With DFT (r2SCAN), we obtain for an O atom (bonded to 2 In, 1 Ga and 1 Zn; to 1 In, 1 Ga and 1 Zn without the defect; 2.97 Å from the defect) at interstitial H (charge -1; as a hydroxyl; nearest metals Ga at 2.4 Å, In at 2.5 Å, Zn at 2.6 Å, In at 2.7 Å and Zn at 2.7 Å) in InGaZnO4 (amorphous, quench rate = 270 K/ps) (remark: not checked against measurements; a learned potential made the glass; it may ionize in a larger cell; metals trap two of the electrons, and in HSE06 such forms are almost never as stable as charge +1; includes a lasting rearrangement of the glass; without the cell's charged background, about 0.2 eV higher per unit of positive charge; with the core hole its sign may differ) an initial-state ΔBE(O 1s) vs. the O mean in the defect-free film of -0.08 eV and an O 1s binding energy shift in the initial-state approximation, relative to the same atom without the defect of -0.08 eV.
With r2SCAN on r2SCAN+rVV10 geometries, we obtain for a surface O atom (bonded to H and Si, and to Hf of the adsorbate; level with the adsorbate-free surface's top heavy atom) beside the adsorbed product of the step O-H* + Hf(OEt)4 → O-Hf(OEt)3* + EtOH on α-cristobalite SiO2(101) with 4.9 single silanols per nm² (coverage 0.61 per nm²) (remark: the product may have lower forms) a ground-state Bader charge of O of -1.47 e and a Bader atomic charge q(O) in the core-hole final state, hole charge counted of -0.89 e.